orthorhombic Mg2 Te3 Zn1 (Cmc21) / DFT-HSE06 / magnetic moment per atom 0.0 μB/atom